Computed values

1. tetragonal Ni<sub>6</sub>In<sub>2</sub>C (space group No. 123): DFT (r2SCAN) DOS at E<sub>F</sub> 0.67 per eV per atom
2. monoclinic ZrIrZn<sub>11</sub> (space group No. 12): DFT (r2SCAN) DOS at E<sub>F</sub> 0.29 per eV per atom
3. MgCuGa2 (space group R3m): DFT (r2SCAN) DOS at E<sub>F</sub> 0.21 per eV per atom
4. hexagonal Y<sub>6</sub>NiGe<sub>2</sub> (space group No. 189): DFT (r2SCAN) DOS at E<sub>F</sub> 0.77 per eV per atom
5. tetragonal Ti<sub>8</sub>CuAg<sub>3</sub> (space group No. 123): DFT (r2SCAN) DOS at E<sub>F</sub> 0.55 per eV per atom
6. cubic Y<sub>7</sub>Mg (space group No. 225): DFT (r2SCAN) DOS at E<sub>F</sub> 1.40 per eV per atom
7. tetragonal BaYAu<sub>2</sub> (space group No. 123): DFT (r2SCAN) DOS at E<sub>F</sub> 0.86 per eV per atom
8. hexagonal Hf<sub>5</sub>CuPb<sub>3</sub> (space group No. 193): DFT (r2SCAN) DOS at E<sub>F</sub> 0.68 per eV per atom
9. orthorhombic Cu<sub>3</sub>Au<sub>2</sub>Ga (space group No. 65): DFT (r2SCAN) DOS at E<sub>F</sub> 0.29 per eV per atom
10. tetragonal BaAg<sub>4</sub>As<sub>3</sub> (space group No. 123): DFT (r2SCAN) DOS at E<sub>F</sub> 0.27 per eV per atom
11. tetragonal Ta<sub>2</sub>NiB<sub>2</sub> (space group No. 127): DFT (r2SCAN) DOS at E<sub>F</sub> 0.46 per eV per atom
12. Co7Sn8 (space group P2/m): DFT (r2SCAN) DOS at E<sub>F</sub> 0.37 per eV per atom